DFT results

Q: What does HSE06 on r2SCAN geometries give for an O atom (bonded to 1 In, 1 Ga and 2 Zn; 3.38 Å from the defect) at an O vacancy holding two H (charge 0; as two H on metals; the missing O was bonded to 2 In, 1 Ga and 1 Zn; nearest metals Ga at 1.7 Å, Zn at 2.1 Å, In at 2.5 Å, In at 2.8 Å and Ga at 2.9 Å) in low-density amorphous structure of InGaZnO<sub>4</sub> at 5.53 grams per cubic centimetre (remark: such values missed their lab check; a learned potential made the glass)?
A: The ¹⁷O C_Q is 3.87 MHz.